First-principles data

crystal  space group  case  theory  result
TaMo3(100)  P4/nmm  9.5 Å thick film  HSE06 hybrid DFT  average DOS within approximately ±0.2 eV of the Fermi level 0.661 states/eV per atom
Ti4AuZn  P4/mmm  -  HSE06 hybrid DFT  average DOS within approximately ±0.2 eV of the Fermi level 0.457 states/eV per atom
manganese disilicide  -  (001)-cut slab, ~15 Å thick, outermost Si replaced by Sn  DFT-LDA  average DOS within approximately ±0.2 eV of the Fermi level 0.577 states/eV per atom; spin polarisation of the electronic states near the Fermi level 45.92 %; maximum spin magnetic moment on a single atom 0.559 μB
CaLa2Ni2(100)  Cmmm  4.1 Å thick film  r2SCAN meta-GGA  average DOS within approximately ±0.2 eV of the Fermi level 0.765 states/eV per atom
WPt2Ni(100)  I4/mmm  9.5 Å thick film  HSE06 hybrid DFT  average DOS within approximately ±0.2 eV of the Fermi level 0.433 states/eV per atom
Zr3NbBi  -  (001)-cut slab, roughly 11 angstroms thick, using the ordered phase's crystallographic axes, outermost bismuth atoms replaced by tin  r2SCAN meta-GGA  average DOS within approximately ±0.2 eV of the Fermi level 1.196 states/eV per atom
Co3Ni2Al5  -  (101)-cut slab, thickness ≈ 11 Å, indexed as {510} in the underlying cubic cell, Si substituted for the outermost Al  DFT (PBEsol)  average DOS within approximately ±0.2 eV of the Fermi level 0.578 states/eV per atom; spin polarisation of the electronic states near the Fermi level -6.79 %; maximum spin magnetic moment on a single atom 1.239 μB
Zr2PtGe  P21/m  (010) surface, 5.9 Å film  HSE06 hybrid DFT  average DOS within approximately ±0.2 eV of the Fermi level 0.597 states/eV per atom